Simulation summary

Within r²SCAN+rVV10, adsorbed NH on a bare monoclinic ZrO₂ (1̄11) surface (adsorbed without dissociation, 0.75/nm²) is found to have a net Bader charge on the adsorbate of -0.39 e, a vacuum level shift on adsorption of -0.25 eV and a magnitude of the adsorbate's Hirshfeld spin moment of 0.00 μB.

Within DFT-PBEsol, Sn-substituted anatase TiO₂ (1 Sn on Ti sites per 16 formula units) (space group P4̄m2, zero stress, ideal anatase axes with a ≤ b) (remark: not checked against measurements) is found to have a lattice constant a of 3.779 Å, a lattice constant b of 3.779 Å, a lattice constant c of 9.650 Å and a volume per formula unit of 34.46 Å³.

Within ωB97M-V/SMD//B3LYP-D4, Si-N bond scission by aqueous H₂SO₄ in Si(NHSiH₃)₃-NH₂ (a model cluster for Si3N4) (3 additional explicit water molecules, 1 M preassociated etchant, associative pathway) (remark: this method missed its lab check; ωB97M-V's Si-N barriers are far below those from measured etch rates) is found to have a Gibbs energy barrier at 25 °C (largest rise from the reactants or any minimum reached first) of 31.1 kJ/mol and a log10 of the Eyring rate per bond in s⁻¹ (25 °C, 1 mol/L of preassociated etchant) of 7.3.

Within r²SCAN+rVV10, polar orthorhombic (Pca21) ZrO2 with Ce on 3.12% of the cation sites (stress-free, one quasi-random Zr31CeO64 cell, uniform polarization reversal with the polar and spacer layers swapping roles) (remark: not checked against measurements) is found to have a switching barrier of 36.8 meV per formula unit, an energy of the reversed state relative to the start, with the dopants left in place of -0.1 meV per formula unit and a spontaneous polarization (half the charge switched along c) of 52.4 μC/cm².

gaseous Ru(O2CH)3⁻ (singlet, anion of: tris(formato)ruthenium) was studied in PBE0-D3(BJ)//ωB97X-D3(BJ), where its electronic energy of the triplet relative to the singlet equals 0.12 eV.

Within HSE06 (partly with r²SCAN force constants) + T-matrix and Boltzmann transport, the point defect Sb_Al in zinc blende aluminium arsenide (1 × 10²⁰ neutral defects per cubic centimeter) (remark: the same calculation in r2SCAN missed its lab check; from a small supercell, whose images affect the defect strongly; the force constants are rough) is found to have a lattice thermal conductivity at 200 K of 28.0 W/(m K), a lattice thermal conductivity at 400 K of 19.0 W/(m K) and a lattice thermal conductivity at 600 K of 14.7 W/(m K).

gaseous CrO2Br⁻ (triplet, anion of: bromodioxochromium) was studied in ωB97X-D3(BJ), where its Cr-O distance (center to ligand) equals 1.601 Å, its Cr-Br distance equals 2.420 Å, its Br-Cr-O angle equals 117 degrees and its O-Cr-O angle equals 126 degrees.

Within r²SCAN ΔSCF on r²SCAN+rVV10 geometries, a surface Ir atom (bonded to H and 9 Ir, and to C of the adsorbate; level with the adsorbate-free surface's top heavy atom) beside intact adsorbed RuCp2 on bare Ir(111) slab (surface concentration Γ = 0.98 nm⁻²) (remark: its lab check passed, but had no case like this; partly dissociated, with a bond stretched by over 18%; at best metastable, as a reacted form is lower) is found to have a core-level Ir 4f7/2 binding energy (from the Fermi level, calibrated to one measured line) of 60.53 eV, a core-level Ir 4f7/2 binding-energy shift (relative to the substrate's own line) of -0.28 eV, an initial-state part of the Ir 4f7/2 shift (relative to the substrate's own line) of -0.30 eV and a final-state (screening) part of the Ir 4f7/2 shift (relative to the substrate's own line) of 0.02 eV.

the reactant complex of the gas-phase reaction Hf(CH3)2Cp2 + Si(OH)(CH3)(OSiH3)2 → Hf(OSi(CH3)(OSiH3)2)(CH3)Cp2 + CH4 (singlet; second reactant: a molecular model of a silanol beside a methyl; surface modeled: a low-k organosilicate) was studied in PBE0-D3(BJ)//ωB97X-D3(BJ) (remark: not checked against measurements), where its enthalpy at 298 K relative to the separated reactants equals -30.5 kJ/mol.

The point defect P_N in β-trisilicon tetranitride (on N bonded to 3 Si at 1.74 Å on average, magnetization 1 μB per cell at charge +1 and 0 μB per cell at charge 0, not the lowest-energy form at charge +1) was studied in HISS (remark: one charge is never the lowest (negative U); one vibration describes it poorly; from an extrapolated curve; such barriers missed their lab check, and real ones can be far lower), where its classical capture barrier from the configuration-coordinate curves (hole capture at charge 0) equals 0.01 eV.

Within r²SCAN+rVV10, a C atom (in C6H20HfN3O3Zr; bonded to 3 H and N; one of 6 alike) of the adsorbed product of the step Zr-O-H* + Hf(NMe2)4 → Zr-O-Hf(NMe2)3* + HNMe2 (earlier: ZrCl4 binds at O-H and loses Cl as HCl, then H2O replaces the grafted group's Cl with OH, releasing HCl (three times)) on low-cristobalite SiO₂ (101) facet terminated by single silanols at 4.9/nm² (surface concentration Γ = 0.61 nm⁻²) (remark: the product may have lower forms) is found to have a shortest bond length C-H of 1.09 Å, a longest bond length C-H of 1.10 Å, a bond length C-N of 1.46 Å and a height above the adsorbate-free surface's top heavy atom of 2.5 Å.

Within harmonic transition-state theory on r²SCAN+rVV10//rev-vdW-DF2, the dissociation of adsorbed CH₃CH(CH₃)NC(CH₃)NC(CH₂)CH₃ into adsorbed CH₃CH(CH₃)NC(CH₃)NC(CH)CH₃ and H on the Co/Si-terminated CoSi(100) surface (remark: the same calculation in rev-vdW-DF2 missed its lab check on barriers; the slab's lower magnetic state isn't used) is found to have a log10 of the forward rate constant in s⁻¹ (200 °C) of 0.4, a log10 of the forward rate constant in s⁻¹ (300 °C) of 2.8, a log10 of the forward rate constant in s⁻¹ (400 °C) of 4.5 and a log10 of the backward rate constant in s⁻¹ (300 °C, per site at unit coverages) of 11.6.

The reaction SiMe2(tBu)(NMe2) → C8H20NSi* + H* (by C-H scission; SiMe2(tBu)(NMe2) = (tert-butyl)(dimethylamino)dimethylsilane) on bare Ru(0001) (1.01 nm² cell) was studied in RPBE//r²SCAN+rVV10 (remark: not checked against measurements), where its reaction energy (from the separated reactants to the adsorbed products, with the surface annealed) equals 0.52 eV.

Si–Si bond rupture in aqueous medium with HF as the etching species (silicon represented by the cluster Si(SiH₃)F₂–SiH₃) (1 further explicit water, etchant at 1 mol/L, direct path with no adduct) was studied in PBE0-D3(BJ)/SMD//B3LYP-D4 (remark: this method missed its lab check), where its Gibbs energy of the reactant complex relative to the separated reactants (25 °C) equals 25.5 kJ/mol, its Gibbs energy of the transition state relative to the separated reactants (Si-F forms, Si-Si breaks and 2 H transfers, 25 °C) equals 117.9 kJ/mol and its Gibbs energy of the product complex relative to the separated reactants (25 °C) equals -77.7 kJ/mol.

Within DFT-HSE06, monoclinic (P21/c) ZrO2 with Al on 12.5% of the cation sites and Mo on 6.25% of the cation sites (stress-free, one quasi-random Zr26Al4Mo2O64 cell) (remark: not checked against measurements; the monoclinic phase is strongly distorted) is found to have a mean optical permittivity of 4.47.

Within transition-state theory on rev-vdW-DF2//r²SCAN+rVV10, H2 adsorbed on a full inhibitor layer of 3-hexyne (bound by hexyne → C6H9* + ½ H2; 3.3 per nm²) on Mo(110) (clean surface) (surface cell area 1.54 nm², p = 10 Pa) (remark: r2SCAN+rVV10 missed its lab check on layers' densities and losses; the reference surface relaxed to a lower form) is found to have a log10 of the equilibrium fractional coverage by the intact molecule, ignoring reactions (250 °C) of -9.8.